Calculated properties

Q: What does MS1 give for a (101)-oriented slab of Mg4GaSn (t_film ≈ 11 Å, surface ∥ parent {111}_cubic) (remark: doubtful)?
A: The density of states within about 0.2 eV of the Fermi level is 0.466 states/eV per atom.

Q: What does r2SCAN+D3(BJ) give for a neutral missing Mo atom (VMo) (next to 6 S) in NbMo3S7Se in Cm, monoclinic (pure-element reservoirs, 24-atom supercell) (remark: doubtful: the cell, or its vacuum, may be too small for this result)?
A: The formation energy is 5.3 eV.

Q: What does HSE06 give for the (110) surface of TiNbWAl in P4mm (4.6 Å film)?
A: The work function is 4.7 eV.

Q: What does PBEsol give for the (010) facet of Pb3Sn2S2Te3 in Cm, monoclinic (film 8.7 angstroms in thickness)?
A: The electron affinity is 3.8 eV.